First-principles data

bare TiN(100), hydridodimethylaluminium adsorbed on a full inhibitor layer of aniline (bound by aniline → C6H6N* + ½ H2; 4.5 per nm²), less one molecule per cell,, 1.78 nm² cell
functional: transition-state theory on rev-vdW-DF2//r2SCAN+rVV10
remark: not checked against measurements; with estimated vibrations
Arrhenius activation energy of molecular desorption at 250 °C: 1.70 eV
log10(k<sub>des</sub>/s⁻¹) for molecular desorption at 150 °C: -0.4
log10(k<sub>des</sub>/s⁻¹) for molecular desorption at 250 °C: 3.5
log10(k<sub>des</sub>/s⁻¹) for molecular desorption at 350 °C: 6.1

amorphous HfO<sub>2</sub> with 6.7 OH per 100 Å² of surface, tetraisopropoxohafnium adsorbed on a full inhibitor layer of bis(dimethylamino)dimethylsilane (bound by SiMe2(NMe2)2 + H* → SiC4H12N* + C2H7N; 1.7 per nm²), less one molecule per cell,, 1.19 nm² cell
functional: transition-state theory on ωB97M-V//r2SCAN+rVV10
remark: not checked against measurements; crowded by its periodic images; one patch of a glass that a learned potential made; with estimated vibrations
Arrhenius activation energy of molecular desorption at 250 °C: 1.88 eV
log10(k<sub>des</sub>/s⁻¹) for molecular desorption at 150 °C: 1.4
log10(k<sub>des</sub>/s⁻¹) for molecular desorption at 250 °C: 5.7
log10(k<sub>des</sub>/s⁻¹) for molecular desorption at 350 °C: 8.6

α-cristobalite SiO2(101) with 4.9 single silanols per nm², MoCl5 adsorbed on a full inhibitor layer of (dimethylamino)trimethylsilane (bound by SiMe3(NMe2) + H* → SiC3H9* + C2H7N; 2.5 per nm²), less one molecule per cell,, 1.63 nm² cell
functional: transition-state theory on optB88-vdW//r2SCAN+rVV10
remark: not checked against measurements; with estimated vibrations
Arrhenius activation energy of molecular desorption at 400 °C: 0.83 eV
log10(k<sub>des</sub>/s⁻¹) for molecular desorption at 250 °C: 8.5
log10(k<sub>des</sub>/s⁻¹) for molecular desorption at 400 °C: 10.3
log10(k<sub>des</sub>/s⁻¹) for molecular desorption at 550 °C: 11.4

clean (110) surface of tungsten, bis(cyclopentadienyl)dimethylhafnium adsorbed on a full inhibitor layer of aniline (bound by aniline → C6H6N* + ½ H2; 2.7 per nm²), 1.48 nm² cell
functional: transition-state theory on rev-vdW-DF2//r2SCAN+rVV10
remark: not checked against measurements; its electronic state is in doubt; with estimated vibrations
Arrhenius activation energy of molecular desorption at 250 °C: 0.61 eV
log10(k<sub>des</sub>/s⁻¹) for molecular desorption at 150 °C: 10.5
log10(k<sub>des</sub>/s⁻¹) for molecular desorption at 250 °C: 11.9
log10(k<sub>des</sub>/s⁻¹) for molecular desorption at 350 °C: 12.8

clean (0001) surface of ruthenium, tris(acetylacetonato)iridium adsorbed on a full inhibitor layer of (dimethylamino)trimethylsilane (bound by SiMe3(NMe2) → SiC5H14N* + ½ H2; 1.9 per nm²), less one molecule per cell,, 1.57 nm² cell
functional: transition-state theory on optB88-vdW//r2SCAN+rVV10
remark: not checked against measurements; with estimated vibrations
Arrhenius activation energy of molecular desorption at 250 °C: 1.23 eV
log10(k<sub>des</sub>/s⁻¹) for molecular desorption at 150 °C: 8.1
log10(k<sub>des</sub>/s⁻¹) for molecular desorption at 250 °C: 10.9
log10(k<sub>des</sub>/s⁻¹) for molecular desorption at 350 °C: 12.8